Simulation summary

When a single Bi adatom at an A step (with a square microfacet) of Hf(0001) is calculated with r²SCAN+rVV10 (remark: this method missed its lab check on barriers; the slab's magnetism may be an artefact), the upper-terrace surface diffusion activation energy, hop mechanism is 0.088 eV, the Ea for step descent by hopping (initial state at the upper step edge) is 0.794 eV and the Ehrlich-Schwoebel (ES) barrier, hopping mechanism, as descent saddle minus terrace saddle is 0.742 eV. When the Sb monomer at an A step (square microfacet) on Pd(111) is calculated with RPBE (remark: the same calculation in r2SCAN+rVV10 missed its lab check on barriers; the slab's magnetism may be an artefact), the upper-terrace surface diffusion activation energy, hop mechanism is 0.095 eV, the hopping activation energy along the base of the step is 0.487 eV, the Ea for step descent by hopping (initial state at the upper step edge) is 0.787 eV, the Ehrlich-Schwoebel (ES) barrier, hopping mechanism, as descent saddle minus terrace saddle is 0.789 eV, the Ea for step descent by exchange (initial state at the upper step edge) is 0.096 eV and the ESB for descent by exchange (descent transition state relative to terrace transition state) is 0.097 eV. We ran DFT-PBEsol on a single Ir adatom at a B-type step on Ir(111) with Co in every other edge site (remark: the same calculation in r2SCAN+rVV10 missed its lab check on barriers; the adatom is metastable, as it's lower once it enters or rearranges the surface; the added element's arrangement is assumed) and found that its upper-terrace surface diffusion activation energy, hop mechanism is 0.407 eV, its hopping activation energy along the base of the step is 0.797 eV, its Ea for step descent by hopping (initial state at the upper step edge) is 0.640 eV, its Ehrlich-Schwoebel (ES) barrier, hopping mechanism, as descent saddle minus terrace saddle is 0.014 eV, its Ea for step descent by exchange (initial state at the upper step edge) is 0.259 eV and its ESB for descent by exchange (descent transition state relative to terrace transition state) is -0.368 eV. When the Pt monomer at an A step (square microfacet) on Rh(111) is calculated with r²SCAN+rVV10 (remark: this method missed its lab check on barriers; the slab's magnetism may be an artefact), the upper-terrace surface diffusion activation energy, hop mechanism is 0.200 eV, the hopping activation energy along the base of the step is 0.666 eV, the Ea for step descent by hopping (initial state at the upper step edge) is 0.537 eV, the Ehrlich-Schwoebel (ES) barrier, hopping mechanism, as descent saddle minus terrace saddle is 0.332 eV, the Ea for step descent by exchange (initial state at the upper step edge) is 0.397 eV and the ESB for descent by exchange (descent transition state relative to terrace transition state) is 0.193 eV. We ran r²SCAN+rVV10 on the Pt monomer at an A step (square microfacet) on Os(0001) (remark: this method missed its lab check on barriers) and found that its upper-terrace surface diffusion activation energy, hop mechanism is 0.418 eV, its hopping activation energy along the base of the step is 0.982 eV, its Ea for step descent by hopping (initial state at the upper step edge) is 0.431 eV and its Ehrlich-Schwoebel (ES) barrier, hopping mechanism, as descent saddle minus terrace saddle is -0.314 eV. When W/Nb(110), single adatom at a close-packed step is calculated with RPBE (remark: the same calculation in r2SCAN+rVV10 missed its lab check on barriers; the adatom is metastable, as it's lower once it enters or rearranges the surface; the slab's magnetism may be an artefact), the upper-terrace surface diffusion activation energy, hop mechanism is 0.454 eV, the hopping activation energy along the base of the step is 0.490 eV, the Ea for step descent by hopping (initial state at the upper step edge) is 1.851 eV, the Ehrlich-Schwoebel (ES) barrier, hopping mechanism, as descent saddle minus terrace saddle is 1.206 eV, the Ea for step descent by exchange (initial state at the upper step edge) is 0.175 eV and the ESB for descent by exchange (descent transition state relative to terrace transition state) is -0.469 eV. We ran RPBE on a single Ni adatom at a close-packed step of Ag(100) (remark: the same calculation in r2SCAN+rVV10 missed its lab check on barriers; the adatom is metastable, as it's lower once it enters or rearranges the surface; functionals disagree on its spin) and found that its upper-terrace surface diffusion activation energy, hop mechanism is 0.729 eV, its hopping activation energy along the base of the step is 0.466 eV, its Ea for step descent by hopping (initial state at the upper step edge) is 0.841 eV, its Ehrlich-Schwoebel (ES) barrier, hopping mechanism, as descent saddle minus terrace saddle is 0.128 eV, its Ea for step descent by exchange (initial state at the upper step edge) is 0.208 eV and its ESB for descent by exchange (descent transition state relative to terrace transition state) is -0.506 eV. When an individual Bi adatom at the Cu(111) B-step with triangular microfacets is calculated with r²SCAN+rVV10 (remark: this method missed its lab check on barriers), the upper-terrace surface diffusion activation energy, hop mechanism is 0.030 eV, the hopping activation energy along the base of the step is 0.318 eV, the Ea for step descent by hopping (initial state at the upper step edge) is 0.638 eV, the Ehrlich-Schwoebel (ES) barrier, hopping mechanism, as descent saddle minus terrace saddle is 0.591 eV, the Ea for step descent by exchange (initial state at the upper step edge) is 0.051 eV and the ESB for descent by exchange (descent transition state relative to terrace transition state) is 0.004 eV.